Ag₂Se₄Te₃ in C2/c
functional: r²SCAN+rVV10
4d orbital population per Ag atom (occupied states): 9.8
occupied Ag 4d band centre relative to EF: -4.05 eV
5s orbital population per Te atom (occupied states): 1.9
occupied Te 5s band centre relative to EF: -11.30 eV
5p orbital population per Te atom (occupied states): 3.8
occupied Te 5p band centre relative to EF: -3.23 eV

Gd₄Ni₂Zn₃ in P2/m
functional: DFT-r2SCAN
5d orbital population per Gd atom (occupied states): 2.6
occupied Gd 5d band centre relative to EF: -1.99 eV
4f orbital population per Gd atom (occupied states): 7.1
occupied Gd 4f band centre relative to EF: -5.29 eV
3d orbital population per Ni atom (occupied states): 8.9
occupied Ni 3d band centre relative to EF: -2.05 eV

K3Ce2PuSe6 in C2/m
functional: r²SCAN+rVV10
5f orbital population per Pu atom (occupied states): 5.3
VBM-referenced center of mass of the occupied Pu 5f partial DOS: -1.14 eV
4p orbital population per Se atom (occupied states): 4.8
VBM-referenced center of mass of the occupied Se 4p partial DOS: -2.72 eV

RbNaYF5 in C2/c
functional: DFT-r2SCAN
4p orbital population per Rb atom (occupied states): 6.0
VBM-referenced center of mass of the occupied Rb 4p partial DOS: -6.60 eV
4d orbital population per Y atom (occupied states): 1.0
VBM-referenced center of mass of the occupied Y 4d partial DOS: -1.41 eV
2p orbital population per F atom (occupied states): 5.7
VBM-referenced center of mass of the occupied F 2p partial DOS: -0.71 eV

C10H8Cl4N2Re in Pc
functional: r²SCAN+rVV10
2p orbital population per C atom (occupied states): 2.6
VBM-referenced center of mass of the occupied C 2p partial DOS: -5.28 eV
3p orbital population per Cl atom (occupied states): 5.4
VBM-referenced center of mass of the occupied Cl 3p partial DOS: -2.53 eV

bismuth arsenide in Fm3̄m
functional: r²SCAN+rVV10
4p orbital population per As atom (occupied states): 3.7
occupied As 4p band centre relative to EF: -2.80 eV

InLa₂MgN in P4/mmm
functional: DFT-r2SCAN
5p orbital population per In atom (occupied states): 2.5
occupied In 5p band centre relative to EF: -1.13 eV
2p orbital population per N atom (occupied states): 4.2
occupied N 2p band centre relative to EF: -3.11 eV

Ta2Ir2Au in P4/mbm
functional: DFT-r2SCAN
5d orbital population per Ta atom (occupied states): 3.9
occupied Ta 5d band centre relative to EF: -3.32 eV
5d orbital population per Ir atom (occupied states): 7.9
occupied Ir 5d band centre relative to EF: -3.77 eV
5d orbital population per Au atom (occupied states): 9.6
occupied Au 5d band centre relative to EF: -4.66 eV

Ga₂H₆O₇Rb₂ in Aea2
functional: DFT-r2SCAN
2p orbital population per O atom (occupied states): 5.0
VBM-referenced center of mass of the occupied O 2p partial DOS: -1.87 eV
1s orbital population per H atom (occupied states): 0.3
VBM-referenced center of mass of the occupied H 1s partial DOS: -5.02 eV

Ca₅Pd₄Pt in P4/mmm
functional: DFT-r2SCAN
4d orbital population per Pd atom (occupied states): 9.7
occupied Pd 4d band centre relative to EF: -2.64 eV
5d orbital population per Pt atom (occupied states): 9.5
occupied Pt 5d band centre relative to EF: -2.66 eV

Na₂NpO₇Te in Ama2
functional: DFT-r2SCAN
6d orbital population per Np atom (occupied states): 1.6
VBM-referenced center of mass of the occupied Np 6d partial DOS: -3.94 eV
5f orbital population per Np atom (occupied states): 3.6
VBM-referenced center of mass of the occupied Np 5f partial DOS: -1.79 eV
5s orbital population per Te atom (occupied states): 0.7
VBM-referenced center of mass of the occupied Te 5s partial DOS: -9.72 eV

Mo₄Ta₃Ti₂ in P3̄m1
functional: DFT-r2SCAN
3d orbital population per Ti atom (occupied states): 2.8
occupied Ti 3d band centre relative to EF: -1.46 eV
5d orbital population per Ta atom (occupied states): 4.0
occupied Ta 5d band centre relative to EF: -1.95 eV
4d orbital population per Mo atom (occupied states): 5.4
occupied Mo 4d band centre relative to EF: -1.89 eV